r2SCAN+rVV10 run on α-cristobalite SiO2(101) with 4.9 single silanols per nm², band of the O-H stretch of weakly hydrogen-bonded OH bonded to Si (the lower in wavenumber of 2 such; 3 modes per cell) at the reacting site before the step O-SiMe3* + Al2Me6 → O-Al2Me5* + SiMe4 (earlier: SiMe3(NMe2) binds at O-H and loses NMe2 as HNMe2), 1.6 nm² cell finished: d_avg of the bonds involved in the stretching mode = 0.968 Å, Cartesian harmonic force constant k coupling the two atoms along their bond = 47.0 eV/Å², H···O hydrogen bond distance = 2.31 Å
rev-vdW-DF2 run on bare α-Al2O3(0001), band of the Mo-O stretch of O bonded to two Al and Mo (mixed with the skeletal bend at Al bonded to six O; one mode per cell) at the reacting site after the step MoF6 → MoF5* + F*, 1.4 nm² cell (remark: the product may have lower forms) finished: d_avg of the bonds involved in the stretching mode = 1.819 Å
PBEsol run on amorphous InGaZnO4 with 6.9 OH/nm², band of the O-H stretch of hydrogen-bonded OH bonded to Ga and In (one mode per cell) at the reacting site before the step O-MoO2Cl* + H2O → O-MoO2(OH)* + HCl (earlier: MoO2Cl2 binds at O-H and loses Cl as HCl), slab model with a cell area of 1.2 nm² (remark: one small patch, and a learned potential made the glass) finished: d_avg of the bonds involved in the stretching mode = 1.003 Å
rev-vdW-DF2 run on hydroxylated (-111) face of monoclinic-phase HfO2 with singly coordinated OH at 2.3 nm⁻² and bridging OH at 2.3 nm⁻², band of the O-H stretch of hydrogen-bonded OH bonded to two Hf (one mode per cell) at the reacting site before the step OH* + MeSO3H → O3SMe* + H2O, slab model with a cell area of 1.3 nm² finished: d_avg of the bonds involved in the stretching mode = 1.012 Å
rev-vdW-DF2 run on Ru(0001), with a quarter layer of O in hcp hollows (2×2), band of the C-H stretch of CH3 bonded to three Ru (the lower in wavenumber of 2 such; one mode per cell) at the reacting site after the step AlMe3 → AlMe2* + Me*, 1.0 nm² cell (remark: the product may have lower forms) finished: d_avg of the bonds involved in the stretching mode = 1.150 Å
r2SCAN+rVV10 run on β-Si3N4(0001) with surface densities of 6.0 nm⁻² for NH2 and 6.0 nm⁻² for NH, band of the symmetric N-H stretch of weakly hydrogen-bonded NH2 bonded to Si (3 modes per cell) at the reacting site before the step N-H* + RuCp2 → N-Ru(C5H5)* + CpH, slab model with a cell area of 1.5 nm² finished: d_avg of the bonds involved in the stretching mode = 1.011 Å, Cartesian harmonic force constant k coupling the two atoms along their bond = 41.8 eV/Å², H···N hydrogen bond distance = 2.24 Å
rev-vdW-DF2 run on clean Ir(111), band of the Zn-C stretch of CH2 bonded to C and Zn (one mode per cell) at the reacting site after the step ZnEt2 → ZnEt* + Et*, slab model with a cell area of 1.0 nm² (remark: the product may have lower forms) finished: d_avg of the bonds involved in the stretching mode = 1.969 Å
r2SCAN+rVV10 run on p(2×2) asymmetric-dimer phase of bare Si(100), band of the Si-Cl stretch of Cl bonded to Si (one mode per cell) at the reacting site after the step SiMe3Cl → SiMe3* + Cl*, slab model with a cell area of 1.2 nm² (remark: the product may have lower forms) finished: d_avg of the bonds involved in the stretching mode = 2.089 Å, Cartesian harmonic force constant k coupling the two atoms along their bond = 12.7 eV/Å²